formula, space group, functional, remark, formation energy [eV per atom]
rhombohedral ScNbN2, R3m, vdW-DF3-opt1, doubtful: it includes the strain energy of another functional's geometry, -1.86